When D03 Mn3Ge is calculated with MACE-MPA-0 (machine-learned potential), the volume per atom is 12 Å³ per atom. When cubic LiCs2SbI6 (space group Fm-3m, #225) (-0.75% (001) biaxial strain) is calculated with r2SCAN, the computed minimum direct band gap is 2.423 eV. When hexagonal Fe2Se3O9 (space group P63/m, #176) (-1.5% [0001] uniaxial strain) is calculated with r2SCAN (remark: not the ground state), the total magnetic moment per atom is 0.7 μB per atom. We ran PBEsol on tetragonal AlNO4 (space group I-4, #82) and found that its softest optical mode frequency at q = 0 (negative if unstable) is 177.4 cm^-1, its ⟨ε∞⟩ is 2.742, its directionally averaged long-wavelength refractive index is 1.656 and its optical anisotropy Δn (ne − no) is -0.006. We ran PBEsol on monoclinic Si2CGe (space group Cm, #8) (-1.2% [100] uniaxial strain) and found that its density of states N(E) averaged over approximately EF ± 0.4 eV is 0.154 states/eV per atom, its strain energy per atom is 1.383 meV atom⁻¹ and its σ (uniaxial, tension positive) is -2.477 GPa. When cubic Mg2Pt (space group Fm-3m, #225) is calculated with PBE, the ρ is 6.537 g cm⁻³, the nearest-neighbor distance averaged over all atoms is 2.719 angstrom, the length of lattice vector a is 6.280 angstrom and the average of the 4 shortest interatomic distances from the Mg site is 2.719 angstrom. When monoclinic ZnNaO4 (space group P2/m, #10) (+1.5% [010] uniaxial strain) is calculated with LDA, the density of states N(E) averaged over approximately EF ± 0.2 eV is 0.733 states/eV per atom, the strain energy per atom is 0.732 meV atom⁻¹ and the σ (uniaxial, tension positive) is 1.128 GPa. When GeSiO4 (space group Cmmm) (+0.8% uniaxial strain along [100]) is calculated with PBEsol, the volume per atom is 9 Å³ per atom. When orthorhombic LaKSi4 (space group Pmmm, #47) is calculated with RPBE+D3 (remark: doubtful: it includes the strain energy of another functional's geometry), the ΔHf is -0.2 eV per atom. We ran PET-MAD-S 1.6 (machine-learned potential) on rhombohedral HfBaCCl (space group R3m, #160) and found that its volume per atom is 21 Å³ per atom. When a nanosheet of InSe (uniaxial strain εyy = +2.4%, y in-plane and ⊥ shortest lattice vector) is calculated with PBEsol, the electron affinity (EA) is 4.7 eV. When tetragonal NbScO4 (space group P-4m2, #115) is calculated with MACE-MPA-0 (machine-learned potential) (remark: without LO-TO splitting), the ω_max(Γ) is 612 cm^-1. When ScGaAl2S6 (space group R3) is calculated with HSE06, the computed band gap is 2.5 eV. We ran PBEsol on orthorhombic Al12WNbTa2 (space group Pmmm, #47) (under an applied pressure of 10 GPa) and found that its maximum distance from W to its first-shell neighbors is 2.786 angstrom and its relative volume change is -6.070 %. When MnSiSb2 (space group P3m1) (+1.5% biaxial strain in the (0001) plane) is calculated with PBE, the total magnetic moment per atom is 0.9 μB per atom. We ran PBE+D3 on SiSe2 (space group I-42d) and found that its computed band gap is 2.3 eV. As measured, SiSe2 (phase not stated) has a band gap of 2.4 eV.